DFT results

Task: estimate the r²SCAN result for ZnIn2GeN4 in #7 (remark: no self-trapped carrier was found).
Answer: electron self-trapping energy 0.00 eV and self-trapping energy of an electron on a metal or metalloid 0.00 eV